First-principles data

rMS-RPBEl gives a (100)-oriented surface of AgHg2AlSe4 (I-42m) (9.0 Å film) an E_vac − E_VBM of 5.83 eV.
GGA-PBEsol predicts that a (110) film of Ba2AuP (about 8 Å thick (on the ordered crystal's own axes), with As for the outermost P) has an EA of 2.79 eV.